| compound | space group | system | method | remark | energy relative to the most stable terrace site [eV] |
|---|---|---|---|---|---|
| NiAl | Pm-3m | adsorbed atomic O on the (110) surface, unreconstructed, with the step along [1-11], on the vicinal (5 4 -1) surface with terraces 10.5 Å wide, one O per 9.9 Å of step, with O at the step, bonded to 1 Al of the step's edge, 1 Al of the terrace and 1 Ni of the step's edge | r2SCAN+rVV10 on rescaled PBEsol geometries | not checked against measurements | -0.29 |